DFT results

HSE06 on r2SCAN geometries predicts that BP (F-43m) with Cd on 6.25% of the B sites (2.7×10²¹ cm⁻³) (periodic array of neutral dopants, at the undoped r2SCAN lattice, no spin-orbit coupling) (remark: not checked against measurements; its carriers are neither clearly free nor bound; the valence band edge is ill-defined) has a calculated in-gap impurity band centroid above the valence band edge of 0.26 eV, a calculated bottom of the impurity band in the band gap, measured from the valence band maximum of -0.19 eV, a calculated in-gap impurity band maximum above the valence band edge of 0.82 eV, a degree of filling of the impurity band in the forbidden gap of 57 %, a Cd site-projected character of the impurity band (IB) within the bandgap of 15 % and a degree of localisation of the in-gap impurity band on the atoms neighbouring Cd of 34 %. HSE06 on r2SCAN geometries predicts that R3m-phase InGaZnO4 doped on the Zn site at Sb/(Sb + Zn) = 11.1 at.% (1.4×10²¹ Sb atoms/cm³) (crystal with separate Ga and Zn layers, neutral dopants in a periodic supercell, undoped r2SCAN lattice parameters, Cs site symmetry, without SOC) (remark: not checked against measurements; another form is close in energy, and other methods may prefer it) has a calculated in-gap impurity band centroid above the valence band edge of 1.80 eV, a calculated bottom of the impurity band in the band gap, measured from the valence band maximum of 1.48 eV, a calculated in-gap impurity band maximum above the valence band edge of 1.88 eV, a degree of filling of the impurity band in the forbidden gap of 100 %, a Sb site-projected character of the impurity band (IB) within the bandgap of 32 % and a degree of localisation of the in-gap impurity band on the atoms neighbouring Sb of 49 %. r²SCAN predicts that GaN (P63mc) with F on 1.39% of the N sites (6.1×10²⁰ cm⁻³) (periodic array of neutral dopants, at the undoped r2SCAN lattice, site symmetry m, no spin-orbit coupling) (remark: not checked against measurements; another form is close in energy, and other methods may prefer it) has a calculated in-gap impurity band centroid above the valence band edge of 1.30 eV, a calculated bottom of the impurity band in the band gap, measured from the valence band maximum of 1.14 eV, a calculated in-gap impurity band maximum above the valence band edge of 1.34 eV, a degree of filling of the impurity band in the forbidden gap of 100 %, a F site-projected character of the impurity band (IB) within the bandgap of 8 % and a degree of localisation of the in-gap impurity band on the atoms neighbouring F of 41 %. HSE06 on r2SCAN+rVV10 geometries predicts that 2H-WSe2 (P63/mmc) with a substitutional Hf_W density of 6.7×10²⁰ cm⁻³ (4.17% of the W sublattice) (layered bulk, neutral dopants in a periodic supercell, undoped r2SCAN+rVV10 lattice parameters, without SOC) (remark: not checked against measurements; its carriers are neither clearly free nor bound; the valence band edge is ill-defined) has a calculated in-gap impurity band centroid above the valence band edge of 0.08 eV, a calculated bottom of the impurity band in the band gap, measured from the valence band maximum of 0.04 eV, a calculated in-gap impurity band maximum above the valence band edge of 0.23 eV, a degree of filling of the impurity band in the forbidden gap of 24 %, a Hf site-projected character of the impurity band (IB) within the bandgap of 11 % and a degree of localisation of the in-gap impurity band on the atoms neighbouring Hf of 11 %. TASK on r2SCAN geometries gives R3m-phase InGaZnO4 doped on the In site at P/(P + In) = 11.1 at.% (1.4×10²¹ P atoms/cm³) (crystal with separate Ga and Zn layers, neutral dopants in a periodic supercell, undoped r2SCAN lattice parameters, Cs site symmetry, without SOC) (remark: not checked against measurements; another form is close in energy, and other methods may prefer it) a calculated in-gap impurity band centroid above the valence band edge of 1.27 eV, a calculated bottom of the impurity band in the band gap, measured from the valence band maximum of 1.11 eV, a calculated in-gap impurity band maximum above the valence band edge of 1.32 eV, a degree of filling of the impurity band in the forbidden gap of 100 %, a P site-projected character of the impurity band (IB) within the bandgap of 35 % and a degree of localisation of the in-gap impurity band on the atoms neighbouring P of 52 %. TASK on r2SCAN geometries predicts that heavily lead-doped ZnO (P63mc, 2.78% of the zinc replaced, 1.2×10²¹ dopant atoms/cm³) (periodic charge-neutral doping, pristine r2SCAN lattice constants, SOC not included) (remark: not checked against measurements) has a calculated in-gap impurity band centroid above the valence band edge of 0.57 eV, a calculated bottom of the impurity band in the band gap, measured from the valence band maximum of 0.36 eV, a calculated in-gap impurity band maximum above the valence band edge of 0.62 eV, a degree of filling of the impurity band in the forbidden gap of 100 %, a Pb site-projected character of the impurity band (IB) within the bandgap of 22 % and a degree of localisation of the in-gap impurity band on the atoms neighbouring Pb of 57 %. r²SCAN predicts that F-43m 3C-SiC with S impurities filling 6.25% of the Si sites (N_S = 3.0×10²¹ cm⁻³) (neutral impurities periodically arranged on sites of 3m symmetry, undoped crystal's r2SCAN cell dimensions, no spin-orbit interaction) (remark: not checked against measurements; another form is close in energy, and other methods may prefer it) has a calculated in-gap impurity band centroid above the valence band edge of 1.33 eV, a calculated bottom of the impurity band in the band gap, measured from the valence band maximum of 0.93 eV, a calculated in-gap impurity band maximum above the valence band edge of 1.49 eV, a degree of filling of the impurity band in the forbidden gap of 100 %, a S site-projected character of the impurity band (IB) within the bandgap of 24 % and a degree of localisation of the in-gap impurity band on the atoms neighbouring S of 39 %. HSE06 on r2SCAN geometries gives Sb_Ga-doped α-Ga2O3 (R-3c) at 6.25% Ga-site occupancy (2.6×10^21 cm^-3) (periodic charge-neutral doping, pristine r2SCAN lattice constants, SOC not included) (remark: not checked against measurements) a calculated in-gap impurity band centroid above the valence band edge of 2.94 eV, a calculated bottom of the impurity band in the band gap, measured from the valence band maximum of 2.54 eV, a calculated in-gap impurity band maximum above the valence band edge of 2.99 eV, a degree of filling of the impurity band in the forbidden gap of 100 %, a Sb site-projected character of the impurity band (IB) within the bandgap of 36 % and a degree of localisation of the in-gap impurity band on the atoms neighbouring Sb of 52 %. HSE06 on r2SCAN geometries predicts that Zn2SnO4 (P4122) doped with 3.1×10^21 cm^-3 Ge on Zn sites (12.5% substitution) (charge-neutral periodic doping, site bonded to 4 oxygen atoms, cell fixed to the undoped r2SCAN lattice, dopant site symmetry 2, no spin-orbit interaction) (remark: not checked against measurements; another form is close in energy, and other methods may prefer it) has a calculated in-gap impurity band centroid above the valence band edge of 2.44 eV, a calculated bottom of the impurity band in the band gap, measured from the valence band maximum of 1.40 eV, a calculated in-gap impurity band maximum above the valence band edge of 2.77 eV, a degree of filling of the impurity band in the forbidden gap of 100 %, a Ge site-projected character of the impurity band (IB) within the bandgap of 33 % and a degree of localisation of the in-gap impurity band on the atoms neighbouring Ge of 49 %.